DFT results

* bare Rh(111), surface Rh atom (bonded to 9 Rh, and to Hf of the adsorbate; level with the adsorbate-free surface's top heavy atom) beside the adsorbed product of the step Hf(NMe2)4 → Hf(NMe2)3* + NMe2*, coverage 1.01 per nm²: r²SCAN on r²SCAN+rVV10 geometries (remark: the product may have lower forms) ground-state partial charge on Rh from Bader analysis -0.37 e, Rh Bader charge (core-hole state, incl. hole charge) -0.43 e